crystal & case & method & dipole moment μ [D] \\
\hline
gaseous AlMe2(OCH2CF3) & name: dimethyl(2,2,2-trifluoroethoxo)aluminium & ωB97M-V without VV10//ωB97X-D3(BJ) & 2.02 \\